oxygen solute at the Σ11[1-10](113) symmetrical tilt grain boundary in face-centered cubic iridium, 1 solute atom per 0.86 nm²; RPBE (remark: the same calculation in r2SCAN missed its lab check); segregation energy from a substitutional site in bulk Ir (negative if bound) (most stable site): -0.64 eV